{"formula": "Fe5Pt", "sg": "R-3m", "case": "(11-20) surface plane, thickness t = 5.8 Å", "xc": "HSE06", "remark": "not the ground state", "calculated bandgap [eV]": 0.00}
{"formula": "Cd2ZnS2Te", "sg": "Cm", "case": "(010) surface plane, thickness t = 6.2 Å", "xc": "r²SCAN+SOC", "EA [eV]": 3.67}